When CaCdF4 in P4/mmm is calculated with GGA-PBE (remark: doubtful), the lowest Γ-point phonon frequency excluding acoustic modes (imaginary reported as negative) is 71.88 1/cm.